Compound & Symmetry & Case & Theory & Result \\
\hline
CsRb$_2$MnO$_4$ & I$\bar{4}$2m & - & HSE06 & theoretical E$_g$ 3.76 eV \\
C2H8IN & C2/m & at 1.5 GPa & LDA & average electron effective mass 0.78 m₀ \\
Cd$_5$ZnS$_2$Te$_4$ & P3m1 & - & SOGGA & formation energy from the elements -0.39 eV per atom \\
Rb$_2$CuRhF$_6$ & Fm$\bar{3}$m & - & HSE06 & theoretical min. direct gap 2.433 eV \\
BeCdSnPbP$_4$ & I$\bar{4}$ & - & TASK & theoretical E$_g$ 0.50 eV \\
LuClAt$_2$ & R3m & - & rev-vdW-DF2 & average electron effective mass 0.29 m₀ \\
CaFePtSi2 & I-4m2 & - & LDA & formation energy from the elements -0.81 eV per atom \\
Zr4Ni4LiAg & P4/m & - & r2SCAN & lattice parameter a 7.183 Å; c 3.214 Å; volumetric mass density 7.155 g cm⁻³; average nearest-neighbor distance ⟨d$_{NN}$⟩ 2.659 Å \\